Simulation summary

We ran BEEF-vdW on the (010) surface plane of RhNbO₄ (rhodium niobium oxide) (P2/c) (d_slab = 17.1 Å) and found that its valence band maximum below the vacuum level is 6.8 eV. We ran HSE12s on a (001)-oriented film of Sc-Zr-Bi compound ScZrBi (~8 Å thick, indexed on the ordered crystal's axes) and found that its theoretical bandgap energy is 0.0 eV. When a neutral scandium vacancy in YScTe (yttrium scandium telluride) (P4/nmm) (24-atom simulation cell) is calculated with hybrid DFT (HSE06), the average DOS within approximately ±0.4 eV of the Fermi level is 0.604 states/eV per atom. When ordered Cs₀.₅K₀.₅S₀.₅Se₀.₅ (P3m1) is calculated with DFT-PBEsol, the Hill-averaged shear modulus G_H is 8.12 GPa, the polycrystalline Young's modulus (Hill) is 20.90 GPa, the elastic stiffness c11 is 30.19 GPa, the elastic stiffness c12 is 16.61 GPa, the elastic stiffness c13 is 10.03 GPa and the elastic stiffness c33 is 19.94 GPa.